Q: What does PBEsol+DMFT give for trigonal BiCl$_6$KMn (P312, no. 149)?
A: The largest long-lived d-shell local moment in the paramagnetic state is 4.858 Bohr magnetons and the largest unscreened (instantaneous) d-shell local moment is 4.872 Bohr magnetons.

Q: What does PBEsol+DMFT give for TaCo2Al (Fm-3m) (-1% biaxial strain in the (110) plane)?
A: The largest long-lived d-shell local moment in the paramagnetic state is 0.455 Bohr magnetons, the largest unscreened (instantaneous) d-shell local moment is 1.443 Bohr magnetons and the quasiparticle mass enhancement 1/Z is 1.802.

Q: What does PBEsol+DMFT give for Mn6RuPd (Pm-3) (remark: not the ground state)?
A: The largest long-lived d-shell local moment in the paramagnetic state is 3.548 Bohr magnetons and the largest unscreened (instantaneous) d-shell local moment is 3.707 Bohr magnetons.

Q: What does PBEsol+DMFT give for α-CV$_2$?
A: The largest long-lived d-shell local moment in the paramagnetic state is 0.091 Bohr magnetons, the largest unscreened (instantaneous) d-shell local moment is 1.794 Bohr magnetons and the quasiparticle mass enhancement 1/Z is 1.220.

Task: estimate the PBEsol+DMFT result for monoclinic MoSe$_8$Ti$_2$Zr (C2/m, no. 12) (ε$_{biax}$ = +3% in the (100) plane, all other strains zero).
Answer: largest long-lived d-shell local moment in the paramagnetic state 1.573 Bohr magnetons and largest unscreened (instantaneous) d-shell local moment 2.281 Bohr magnetons

Task: estimate the PBEsol+DMFT result for wolframite-type nickel tungstate (P = 4 GPa).
Answer: largest long-lived d-shell local moment in the paramagnetic state 1.821 Bohr magnetons and largest unscreened (instantaneous) d-shell local moment 1.875 Bohr magnetons

Task: estimate the PBEsol+DMFT result for monoclinic Ag$_2$Mn (C2/m, no. 12).
Answer: largest long-lived d-shell local moment in the paramagnetic state 3.791 Bohr magnetons and largest unscreened (instantaneous) d-shell local moment 3.872 Bohr magnetons

Q: What does PBEsol+DMFT give for hexagonal Al$_3$PtTaTi (P6$_3$mc, no. 186)?
A: The largest long-lived d-shell local moment in the paramagnetic state is 0.218 Bohr magnetons, the largest unscreened (instantaneous) d-shell local moment is 1.633 Bohr magnetons and the quasiparticle mass enhancement 1/Z is 1.097.

Task: estimate the PBEsol+DMFT result for hexagonal GeTiZr (P-62m, no. 189).
Answer: largest long-lived d-shell local moment in the paramagnetic state 0.210 Bohr magnetons, largest unscreened (instantaneous) d-shell local moment 1.643 Bohr magnetons and quasiparticle mass enhancement 1/Z 1.171

Q: What does PBEsol+DMFT give for trigonal CuNi$_3$Pd$_2$ (P-3m1, no. 164) (P = 3 GPa)?
A: The largest long-lived d-shell local moment in the paramagnetic state is 0.645 Bohr magnetons, the largest unscreened (instantaneous) d-shell local moment is 1.047 Bohr magnetons and the quasiparticle mass enhancement 1/Z is 2.971.

Task: estimate the PBEsol+DMFT result for cubic Cl$_3$FeRb (Pm-3m, no. 221) (-1.5% [001] uniaxial strain).
Answer: largest long-lived d-shell local moment in the paramagnetic state 3.832 Bohr magnetons and largest unscreened (instantaneous) d-shell local moment 3.854 Bohr magnetons

Q: What does PBEsol+DMFT give for monoclinic Pd$_7$Ta (C2/m, no. 12)?
A: The largest long-lived d-shell local moment in the paramagnetic state is 0.029 Bohr magnetons, the largest unscreened (instantaneous) d-shell local moment is 0.740 Bohr magnetons and the quasiparticle mass enhancement 1/Z is 1.042.